Calculated properties

Y3Fe2Ga3O12 [Ia-3d] by r²SCAN+U -> ΔE to next VB (same spin) 0.00 eV
orthorhombic La3O7Te [Cmcm] by r2SCAN -> 5p-projected electron count per Te site in the occupied bands 1.5, occupied Te 5p band centre relative to EF -7.07 eV, 2p-projected electron count per O site in the occupied bands 4.8, occupied O 2p band centre relative to EF -4.08 eV
YPt9Sn2 [P4/mmm] by r2SCAN -> mean Bader effective charge QB of Y 1.80 e, mean Bader effective charge QB of Pt -0.48 e, mean Bader effective charge QB of Sn 1.24 e
orthorhombic BaCrN3 [Cmcm] by r2SCAN -> mass density 5.05 g/cm3
monoclinic Co5Fe [C2/m] by r2SCAN -> mean Bader effective charge QB of Fe 0.27 e, mean Bader effective charge QB of Co -0.05 e
tetragonal ordered ScGa0.2Al0.8 [P4/mmm] by r2SCAN -> imaginary dielectric function ε2 (interband only) at 0.5 eV 9.9, imaginary dielectric function ε2 (interband only) at 0.75 eV 16, imaginary dielectric function ε2 (interband only) at 1 eV 18, imaginary dielectric function ε2 (interband only) at 1.25 eV 26, imaginary dielectric function ε2 (interband only) at 1.5 eV 38, imaginary dielectric function ε2 (interband only) at 2 eV 30
CrMnFe [I4mm] by r2SCAN -> imaginary dielectric function ε2 (interband only) at 3 eV 21, imaginary dielectric function ε2 (interband only) at 5 eV 9.8
RbAg3TeSe [C2/m] by r²SCAN+rVV10 -> average volume per atom 26 Å3/atom
UVB4 [Pbam] by r2SCAN -> N_6d(EF) of U in states/(eV·U atom) 0.20, N_5f(EF) of U in states/(eV·U atom) 1.31, N_3d(EF) of V in states/(eV·V atom) 0.94, N_2p(EF) of B in states/(eV·B atom) 0.054
monoclinic CeLi2Rb2Te4 [C2/m] by r²SCAN+rVV10 -> Li quadrupolar coupling magnitude 0.030 MHz, highest Li NQR frequency 0.015 MHz
hexagonal Cu2Ga3Y [P6/mmm] by r2SCAN -> 4p-projected electron count per Ga site in the occupied bands 2.5, occupied Ga 4p band centre relative to EF -4.10 eV
monoclinic Lu15O24Y [C2] by r2SCAN -> energy offset between the first and second valence bands 0.00 eV
tetragonal Ca2InSn [P4/mmm] by r2SCAN -> quadrupole asymmetry parameter for tin 0.00
CuMnPdO4 [Imma] by r²SCAN+U shifted to the HSE06 gap -> calculated blueshift of the absorption onset from the bandgap 0.45 eV, lowest photon energy with direct absorption coefficient α_dir ≥ 10 μm⁻¹ 1.32 eV, coefficient of direct absorption for 589 nm light 63 per μm, maximum theoretical PV efficiency for a 0.5-micrometer-thick absorber (direct absorption only) 16.6 %
tetragonal MnNi6Zr [P4/mmm] by r2SCAN -> interband ε2 averaged over 800–2500 nm 38
tetragonal Ge4PtRh3Y2 [P-4m2] by r2SCAN -> shortest Rh–Ge bond length 2.39 Å, shortest Pt–Ge bond length 2.51 Å, shortest Y–Rh bond length 3.16 Å
ZnBeS2 [Pna21] by r2SCAN -> 3d-projected electron count per Zn site in the occupied bands 10, DOS-weighted average of E − E_VBM over occupied Zn 3d states -6.08 eV, 3p-projected electron count per S site in the occupied bands 4.9, DOS-weighted average of E − E_VBM over occupied S 3p states -2.65 eV
Sc5Ta [Amm2] by r2SCAN -> worst-axis ρ0λ 34.1 ×10⁻¹⁶ Ω m², transport spin polarization Pt -3 %
Mg2Rh5ZnSi2 [P4/mbm] by r2SCAN -> Bader volume averaged over Mg sites 5.7 Å³, Bader volume averaged over Rh sites 20.4 Å³, Bader volume averaged over Zn sites 11.8 Å³, Bader volume averaged over Si sites 9.6 Å³
C15H15Br2Cu2N3O3 [P-1] by r²SCAN+rVV10 -> electron effective mass for density of states calculations 9.2 m_0, 300 K effective density of conduction-band states NC 7e+20 cm⁻³, E_CB2 − E_CB1 0.00 eV, valence band DOS mass 16 m_0, effective density of states in the valence band at 300 K 1.6e+21 cm⁻³, energy offset between the first and second valence bands 0.03 eV
triclinic C24H20N4O4 [P-1] by HSE06 -> calculated Eg^dir 3.16 eV, calculated energy gap including spin-orbit interaction 3.12 eV
triclinic C2H2CuN3 [P-1] by r²SCAN+rVV10 -> in-plane effective electron mass m*e,∥ 1.7 m_0, electron effective mass for density of states calculations 1.8 m_0, 300 K effective density of conduction-band states NC 6e+19 cm⁻³, E_CB2 − E_CB1 0.20 eV, hole effective mass 3.3 m_0, effective hole mass in the layer plane 2.2 m_0
tetragonal Ag3La4Sn [I4/mmm] by r2SCAN -> average volume per atom 29 Å3/atom
tetragonal MoPt4V [P4/mmm] by r2SCAN -> mean Bader effective charge QB of V 1.21 e, mean Bader effective charge QB of Mo 0.97 e, mean Bader effective charge QB of Pt -0.55 e